With PET-OMat-S (machine-learned potential), we obtain for MgAu5Cu4 (space group P4/mmm) an elastic constant C11 of 123.7 GPa, an elastic constant C12 of 123.9 GPa, an elastic constant C13 of 117.2 GPa, an elastic constant C33 of 130.2 GPa and an elastic constant C44 of 57.48 GPa.
Calculations on Bi substituting for Ti in MgLu2TiO6 (space group P21/c) (1 in 4) with HSEsol yield a calculated widest gap near the Fermi level of 2.505 eV, a calculated gap between filled and empty levels of 1.210 eV, a net spin moment of the cell of 1 μB and a largest spin moment on one atom of 0.187 μB.
With r²SCAN+SOC, we obtain for Zr4AuGaN2 (space group P-6m2) a density of states within about 0.4 eV of the Fermi level of 0.414 states/eV per atom.
With SCAN, we obtain for Zn3NiO4 (space group Cmmm) (remark: not the ground state) a calculated band gap of 1.25 eV.